Computed values

## bare W(110), C atom (bonded to H, O and C, and to 2 W of the surface) of intact adsorbed butanal, coverage 0.88 per nm²
RPBE ΔSCF on r2SCAN+rVV10 geometries results
remark: not checked against measurements
core-level C 1s binding-energy shift (relative to C bonded to H, O and C in gaseous butanal, after adding the adsorbate-free surface's work function): -2.99 eV

## SiO2 on the {0001} faces of 4H-SiC, C atom (bonded to 1 C at 1.31 Å and 2 Si at 1.83 Å; bonded to the added C; 6.0 Å into the 4H-SiC from the interface at the Si face (0001) of 4H-SiC) at interstitial C (charge +1; spin moment 1 μB; 6.8 Å into the 4H-SiC from the interface at the Si face (0001) of 4H-SiC) in a stack
HSE06 ΔSCF results
remark: atoms' shifts narrowly missed their lab check; one small model of the interface; the mean of any spin-split line
C 1s BE shift vs. the same atom without the defect: 0.99 eV